First-principles data

* CuCoPdS4 (space group Imma): DFT (r2SCAN) reflectivity at 450 nm 46 %, reflectivity at 550 nm 50 %, reflectivity at 633 nm 48 %, reflectivity at 650 nm 48 %
* beta-silicon tetrabromide: r2SCAN+rVV10 3p-projected electron count per Si site in the occupied bands 2.1, 4p-projected electron count per Br site in the occupied bands 5.3, DOS-weighted average of E − E_VBM over occupied Br 4p states -1.51 eV
* Ni1 Pt1 Sb1 (space group P21/m, No. 11): DFT (r2SCAN) ε1 at 633 nm -0.45, ε2 at 633 nm 19
* Y2NiZn3 (space group Pmm2): DFT (r2SCAN) reflectivity at 450 nm 57 %, reflectivity at 550 nm 60 %, reflectivity at 633 nm 67 %, reflectivity at 650 nm 68 %
* Bi2 Cl1 O4 Sc1 (space group P4/mmm, No. 123): DFT (r2SCAN) 6s-projected electron count per Bi site in the occupied bands 1.7, DOS-weighted average of E − E_VBM over occupied Bi 6s states -8.24 eV, 6p-projected electron count per Bi site in the occupied bands 1.4, DOS-weighted average of E − E_VBM over occupied Bi 6p states -3.60 eV, 3d-projected electron count per Sc site in the occupied bands 1.1, DOS-weighted average of E − E_VBM over occupied Sc 3d states -2.92 eV
* CeAg2In Heusler compound: DFT (r2SCAN) interband imaginary permittivity ε″ at 0.5 eV 49, interband imaginary permittivity ε″ at 0.75 eV 48, interband imaginary permittivity ε″ at 1 eV 36, interband imaginary permittivity ε″ at 1.25 eV 19, interband imaginary permittivity ε″ at 1.5 eV 23, interband imaginary permittivity ε″ at 2 eV 10
* rhodium (space group Cmcm, No. 63): DFT (r2SCAN) colour parameter L* 90, a* (CIELAB colour) 0.00, b* value 1, CIELAB chroma 1
* Ge2 Mn1 Rh1 Y1 (space group I-4m2, No. 119): DFT (r2SCAN) formation energy per atom -0.81 eV atom⁻¹
* Cu2CoO4 (space group Fd-3m): hybrid DFT (HSE06) max abs(m) in Co atomic spheres 2.35 μB, max abs(m) in Cu atomic spheres 1.06 μB, max abs(m) in O atomic spheres 0.38 μB
* Cu2 O2 Sr1 (space group I41/amd, No. 141): DFT (r2SCAN) effective mass of electrons 0.46 m_e
* H9 Rb2 Tc1 (space group P-62m, No. 189): DFT (r2SCAN) dNN(Tc–H) 1.65 Å, dNN(Rb–H) 2.81 Å
* C6H4F2O (space group P212121): hybrid DFT (HSE06) calculated smallest direct gap 5.42 eV, calculated band gap with SOC 5.34 eV
* Ir2 La2 Mg3 Pt1 Y1 (space group Amm2, No. 38): DFT (r2SCAN) elastic modulus c11 126 GPa, elastic modulus c12 72.6 GPa, elastic modulus c13 70.3 GPa, elastic modulus c22 116 GPa, elastic modulus c23 59.8 GPa, elastic modulus c33 126 GPa
* Au4 Ca2 Cu1 Si3 (space group P-4m2, No. 115): DFT (r2SCAN) N(EF) 0.30 per eV per atom
* C1 Ga1 Mn1 Nb1 (space group P-3m1, No. 164): DFT (r2SCAN) electric field gradient Vzz at Nb 3.51 ×10²¹ V/m², Nb quadrupolar asymmetry parameter ηQ 0.00, Nb NQCC (absolute value) 27.1 MHz, Nb NQR frequency ν_NQR (highest line) 4.52 MHz, electric field gradient Vzz at Mn -0.97 ×10²¹ V/m², Mn quadrupolar asymmetry parameter ηQ 0.00
* Br6 K1 Li1 Tc1 (space group P-31c, No. 163): r2SCAN+rVV10 electric field gradient Vzz at Br 32.9 ×10²¹ V/m², Br quadrupolar asymmetry parameter ηQ 0.13, Br NQCC (absolute value) 246 MHz, Br NQR frequency ν_NQR (highest line) 123 MHz
* La6IrSe3S2 (space group C2/m): r2SCAN+rVV10 ρλ product along the least favorable axis 43.4 ×10⁻¹⁶ Ω m²
* Ca1 Ga2 Pd1 (space group Cmcm, No. 63): DFT (r2SCAN) interband imaginary permittivity ε″ at 0.5 eV 49, interband imaginary permittivity ε″ at 0.75 eV 36, interband imaginary permittivity ε″ at 1 eV 27, interband imaginary permittivity ε″ at 1.25 eV 23, interband imaginary permittivity ε″ at 1.5 eV 18, interband imaginary permittivity ε″ at 2 eV 14
* O6 Pb2 Sb1 Tm1 (space group R-3, No. 148): hybrid DFT (HSE06) (remark: 4f levels left out) calculated smallest direct gap 3.99 eV
* K1 Na3 Pa2 Se6 (space group C2/m, No. 12): r2SCAN+rVV10 net magnetic moment μ 0.00 μ_B/atom
* Se6 Sn2 Ta1 (space group C2/m, No. 12): r2SCAN+rVV10 mean imaginary part of the interband dielectric function from 800 to 2500 nm 6.3
* Ba1 F6 Fe1 (space group I4/mmm, No. 139): hybrid DFT (HSE06) max abs(m) in Fe atomic spheres 3.27 μB
* Ba1 P1 Pd1 (space group P213, No. 198): DFT (r2SCAN) electric field gradient Vzz at Ba -4.78 ×10²¹ V/m², Ba quadrupolar asymmetry parameter ηQ 0.00, Ba NQCC (absolute value) 27.3 MHz, Ba NQR frequency ν_NQR (highest line) 13.6 MHz, electric field gradient Vzz at P -1.70 ×10²¹ V/m², P quadrupolar asymmetry parameter ηQ 0.00
* PaNpVO6 (space group P-31c): r2SCAN+U average Bader volume per Pa atom 15.8 Å^3, average Bader volume per Np atom 17.0 Å^3, average Bader volume per V atom 7.9 Å^3, average Bader volume per O atom 13.9 Å^3